Computed values

At the DD-PBE0 on HSE06 geometries level, silver replacing magnesium in rock-salt MgO (charge 0, spin 1/2, about D4h symmetry, nucleus: Mg with 6 O at 2.08 to 2.10 Å, 4.22 Å from the atom with the most spin, mean of 2 alike) (remark: the isotropic part lacks core polarization) shows a ²⁵Mg isotropic hyperfine coupling constant of -2.32 MHz and a b(²⁵Mg) = (A∥ − a)/2 of -0.46 MHz.
According to PBEsol on HSE06 geometries, the magnesium-nitrogen pair (Mg(Zr)–N(O)) in monoclinic O2Zr (P2_1/c) (charge 0, spin 1/2, on the O site with 3 Zr at a mean 2.09 Å, about C1 symmetry, nucleus: Mg with 6 O at 2.01 to 2.30 Å and 1 N at 2.39 Å, part of the defect, 2.39 Å from the atom with the most spin) (remark: the isotropic part lacks core polarization) has a ²⁵Mg isotropic hyperfine coupling constant of 1.26 MHz and a b(²⁵Mg) = (A∥ − a)/2 of -0.24 MHz.